{"formula": "(0 1 0) La₄Br₅Cl surface", "sg": "C2/m", "case": "slab thickness = 4.0 Å", "xc": "DFT (r2SCAN)", "surface energy σ [J/m²]": 0.5}
{"formula": "(0 1 0) Yb₂OS₂ surface", "sg": "P2₁/c", "case": "slab thickness = 13.4 Å", "xc": "hybrid DFT (HSE06)", "remark": "doubtful: it includes the strain energy of another functional's geometry", "surface energy σ [J/m²]": 1.2}
{"formula": "(1 1 0) Cu₂Au₃ surface", "sg": "I4/mmm", "case": "slab thickness = 8.0 Å", "xc": "WC", "remark": "doubtful: it includes the strain energy of another functional's geometry", "surface energy σ [J/m²]": 1.7, "observed": "Cu0.4Au0.6 (alloy): mean surface energy = 0.91 J/m² (1123 K)"}
{"formula": "MgCdS2", "sg": "Pmc21", "case": "(010) surface, 7.0 Å film", "xc": "hybrid DFT (HSE06)", "surface energy σ [J/m²]": 0.4}
{"formula": "(0 0 1) Pt₄BaB₄ surface", "sg": "I4/m", "case": "slab thickness = 7.0 Å", "xc": "r2SCAN+SOC", "remark": "doubtful: it includes the strain energy of another functional's geometry", "surface energy σ [J/m²]": 1.4}
{"formula": "(0 0 1) In₂PdCa surface", "sg": "Cmcm", "case": "slab thickness = 11.6 Å", "xc": "DFT (r2SCAN)", "surface energy σ [J/m²]": 1.1}
{"formula": "(0 0 1) Zn₆Au₂Pd surface", "sg": "C2/m", "case": "slab thickness = 7.8 Å", "xc": "hybrid DFT (HSE06)", "remark": "doubtful: it includes the strain energy of another functional's geometry", "surface energy σ [J/m²]": 1.1}
{"formula": "(1 1 0) W₈Nb₂Ta surface", "sg": "C2/m", "case": "slab thickness = 9.3 Å", "xc": "SOGGA", "remark": "doubtful: it includes the strain energy of another functional's geometry", "surface energy σ [J/m²]": 4.2}
{"formula": "Rb4PtAs2", "sg": "R-3m", "case": "(11-20) surface, 11.6 Å film", "xc": "hybrid DFT (HSE06)", "remark": "doubtful: it includes the strain energy of another functional's geometry", "surface energy σ [J/m²]": 0.2}
{"formula": "Ba2SeTe", "sg": "Pmmn", "case": "(010) surface, 16.9 Å film", "xc": "DFT-PBEsol", "surface energy σ [J/m²]": 0.3}
{"formula": "Sc5Co4Ga", "sg": "P4/mmm", "case": "(110) surface, 8.8 Å film", "xc": "PET-OMat-S (machine-learned potential)", "surface energy σ [J/m²]": 1.4}
{"formula": "(101̄0) GaMg₂ surface", "sg": "R32", "case": "slab thickness = 9.2 Å", "xc": "DFT-PBEsol", "surface energy σ [J/m²]": 0.7}
{"formula": "(112̄0) Y₃Sb₂Se surface", "sg": "P3̄m1", "case": "slab thickness = 8.5 Å", "xc": "hybrid DFT (HSE06)", "remark": "doubtful: it includes the strain energy of another functional's geometry", "surface energy σ [J/m²]": 1.0}
{"formula": "(1 0 0) V-phase AlSc₂Si₂ surface", "case": "slab thickness = 16.4 Å", "xc": "SevenNet-0 (machine-learned potential)", "surface energy σ [J/m²]": 1.4}
{"formula": "(1 0 0) Cd₅Se₂Te₃ surface", "sg": "Imm2", "case": "slab thickness = 4.5 Å", "xc": "DFT (r2SCAN)", "surface energy σ [J/m²]": 0.3}
{"formula": "(112̄0) Zn₄BeS₅ surface", "sg": "R3m", "case": "slab thickness = 7.4 Å", "xc": "GAM", "remark": "doubtful: it includes the strain energy of another functional's geometry", "surface energy σ [J/m²]": 0.3}
{"formula": "(1 1 0) Pd₃V₂ surface", "sg": "I4/mmm", "case": "slab thickness = 3.8 Å", "xc": "DFT-PBEsol", "surface energy σ [J/m²]": 2.3}
{"formula": "(1 1 0) Pd₂Pt₄Nb surface", "sg": "C2/m", "case": "slab thickness = 10.7 Å", "xc": "PET-OMAD-S (machine-learned potential)", "surface energy σ [J/m²]": 2.2}
{"formula": "(1 0 0) InNi₂La₂ surface", "sg": "P4/mbm", "case": "slab thickness = 7.5 Å", "xc": "DFT (r2SCAN)", "surface energy σ [J/m²]": 1.1}
{"formula": "(1 1 1) L12 SnPt₃ surface", "sg": "Pm3̄m", "case": "slab thickness = 9.3 Å", "xc": "WC", "remark": "doubtful: it includes the strain energy of another functional's geometry", "surface energy σ [J/m²]": 1.5}
{"formula": "(1 1 0) AlIn₄Mg₅ surface", "sg": "P4/mmm", "case": "slab thickness = 4.5 Å", "xc": "DFT (LDA)", "remark": "doubtful: it includes the strain energy of another functional's geometry", "surface energy σ [J/m²]": 0.7}
{"formula": "(0 0 1) VOF surface", "sg": "P4₁2₁2", "case": "slab thickness = 9.1 Å", "xc": "r2SCAN+D3(BJ)-ATM", "surface energy σ [J/m²]": 1.6}
{"formula": "(101̄1) NiRh₄ surface", "sg": "R3̄m", "case": "slab thickness = 9.2 Å", "xc": "MACE-MPA-0 (machine-learned potential)", "surface energy σ [J/m²]": 2.3}
{"formula": "(101̄0) NbTa₂C₃ surface", "sg": "P3̄m1", "case": "slab thickness = 5.4 Å", "xc": "optB88-vdW", "remark": "doubtful: it includes the strain energy of another functional's geometry", "surface energy σ [J/m²]": 3.6}
{"formula": "(112̄0) InTi₂ surface", "sg": "P6₃/mmc", "case": "slab thickness = 7.0 Å", "xc": "DFT-PBEsol", "surface energy σ [J/m²]": 1.7}
{"formula": "(101̄1) Ni₆W₇ surface", "sg": "R3̄m", "case": "slab thickness = 8.1 Å", "xc": "vdW-DF3-opt1", "remark": "doubtful: it includes the strain energy of another functional's geometry", "surface energy σ [J/m²]": 3.3}
{"formula": "(1 0 0) CoBaO₃ surface", "sg": "Cmcm", "case": "slab thickness = 11.4 Å", "xc": "DFT-PBEsol", "remark": "doubtful", "surface energy σ [J/m²]": 0.5}
{"formula": "(1 0 0) AuV₈ surface", "sg": "I4/mmm", "case": "slab thickness = 13.3 Å", "xc": "DFT (r2SCAN)", "remark": "doubtful: a missing or small moment may come from starting with too little spin, or none", "surface energy σ [J/m²]": 3.0}
{"formula": "(3 1 1) In₂Pt surface", "sg": "Fm3̄m", "case": "slab thickness = 7.7 Å", "xc": "hybrid DFT (HSE06)", "remark": "doubtful: it includes the strain energy of another functional's geometry", "surface energy σ [J/m²]": 1.2}
{"formula": "(112̄0) AgAuMgSr surface", "sg": "R3m", "case": "slab thickness = 7.0 Å", "xc": "DFT-PBEsol", "surface energy σ [J/m²]": 0.8}
{"formula": "(101̄0) Zn₆Au₃Ca₂ surface", "sg": "P6̄2m", "case": "slab thickness = 13.2 Å", "xc": "DFT-PBEsol", "surface energy σ [J/m²]": 1.0}
{"formula": "(112̄0) NbZrHf₂N₃ surface", "sg": "R3m", "case": "slab thickness = 6.3 Å", "xc": "DFT (r2SCAN)", "surface energy σ [J/m²]": 2.3}